Calculated properties

compound & symmetry & case & method & remark & result \\
\hline
amorphous SiO2 with 4.1 OH/nm² & - & reaction [C4H10O3P]* + Ru(dmbd)(CO)3 → [C4H10O3P]Ru(dmbd)(CO)2* + CO (Ru(dmbd)(CO)3 = tricarbonyl(2,3-dimethylbutadiene)ruthenium) at a full inhibitor layer of butylphosphonic acid (bound by BuPO3H2 + OH* → PC4H10O3* + H2O; 3.4 per nm²), less one molecule per cell,, 1.45 nm² cell & ωB97M-V//r²SCAN+rVV10 & not checked against measurements; a higher saddle may lie on the way; an unconfirmed saddle; one patch of a glass that a learned potential made; the reference layer relaxed to a lower form; the slab has a lower form & transition-state energy relative to the separated reactants 0.76 eV; activation barrier from the adsorbed state 1.69 eV \\
an isolated pair of neutral Na and Tl atoms & - & lowest electronic state found, head-on collision, by centre-of-mass energy & scalar-relativistic ωB97M-V & not checked against measurements; lacks spin-orbit coupling, which matters here & minimum internuclear distance at a collision energy of 1 eV 2.219 Å; minimum internuclear distance at a collision energy of 3 eV 1.961 Å; minimum internuclear distance at a collision energy of 10 eV 1.619 Å; minimum internuclear distance at a collision energy of 30 eV 1.326 Å; minimum internuclear distance at a collision energy of 100 eV 1.039 Å \\
loss of one Cl atom from adsorbed BCl3 to the Rh(211) surface, leaving BCl2* and Cl* & - & - & harmonic transition-state theory on optB88-vdW//rev-vdW-DF2 & the same calculation in rev-vdW-DF2 missed its lab check on barriers & log10 k_fwd (s⁻¹) at 200 °C 12.1; log10 k_fwd (s⁻¹) at 300 °C 12.2; log10 k_fwd (s⁻¹) at 400 °C 12.3; log10 of the reverse rate coefficient in s⁻¹ per surface site at 300 °C, for unit coverages of the reacting species 3.9; reactive sticking coefficient at 300 °C (log10) 0.0 \\
[SnF2(OH)]⁻ anion in water & - & trigonal pyramidal, singlet & ωB97M-V/SMD//B3LYP-D4 with 12 explicit outer waters & - & combined IAO charge of all outer-sphere H2O molecules -0.32 e \\
dissociative electron attachment to gas-phase SiF3Cl yielding SiF3⁻ + Cl & - & - & B2GP-PLYP-D3(BJ)//ωB97X-D3(BJ) & not checked against measurements & reaction threshold energy from thermochemistry at 0 K 2.63 eV \\
InGaZnO4 & P2/m & phosphorus replacing oxygen (PO), with its cations ordered, in its lowest form at each charge & DD-r²SCAN & not checked against measurements & relaxation volume of the defect with charge +1, electron chemical potential at the VBM 17.6 Å3; relaxation volume for q = +1, E_F at the CBM 21.3 Å3; formation energy shift per percent of tensile biaxial (001) strain, q = +1, at E_F = E_V 1 meV/%; formation energy change per unit tensile strain under [100] uniaxial stress, q = +1, E_F at the valence band maximum -6 meV/% \\
anatase TiO2 & I41/amd & hydrogen-magnesium pair (H(i)–Mg(Ti)), charge -1, atom: O with 1 H at 0.98 Å, 2 Ti at 2.07 to 2.08 Å and 1 Mg at 2.13 Å, 1.0 Å from the defect & r2SCAN & - & O Bader charge q (ground state) -1.34 e; shift in the QTAIM atomic charge of O from its value in the defect-free crystal -0.18 e \\
m-HfO2 & - & interstitial iridium (Ir(i)), charge -1 & r2SCAN & such values missed their lab check, which had only other elements; the frozen core may make Hf's shifts 10 to 20% too large & ΔE_B(Hf 4f) w.r.t. perfect bulk (initial-state approx., 1 atom, 4.6 Å from defect center) -0.35 eV; ΔE_B(Hf 4f) w.r.t. perfect bulk (initial-state approx., 1 atom, 4.8 Å from defect center) -0.39 eV \\